{"compound": "TlBa3US6", "space_group": "R-3c", "method": "r2SCAN+rVV10", "principal EFG component Vzz at the Tl site [×10²¹ V/m²]": -15.3, "asymmetry parameter η of the Tl EFG tensor": 0.00, "principal EFG component Vzz at the Ba site [×10²¹ V/m²]": -7.91, "asymmetry parameter η of the Ba EFG tensor": 0.03, "abs(CQ) for Ba [MHz]": 45.1, "highest nuclear quadrupole resonance frequency of barium [MHz]": 22.6}
{"compound": "Fe(SO4)F", "space_group": "C2/c", "method": "r2SCAN+U", "fluorine 2p occupation number per atom": 5.7, "mean energy of the filled fluorine 2p states measured from the valence band edge [eV]": -3.11}